cobalt metal in Fm-3m, no. 225, F atom adsorption on the (111) surface, unreconstructed vicinal (332), close-packed B-type steps (triangular microfacet), terrace width 11.3 Å, one F per 7.3 Å of step length, F at a step site bound to 2 step-edge Co
functional: PBEsol
magnetic moment on the F atom: 0.1 μB